First-principles data

Compound; Case; Method; Remark; Stiffness coefficient C11 [GPa]; Stiffness coefficient C12 [GPa]; Stiffness coefficient C13 [GPa]; Stiffness coefficient C33 [GPa]; Stiffness coefficient C44 [GPa]
wurtzite GaN with Mg on 16.7% of the cation sites and Ta on 8.33% of the cation sites; stress-free, one quasi-random Ga36Mg8Ta4N48 cell, single domain; HSE06; not checked against measurements; 311; 125; 100; 310; 86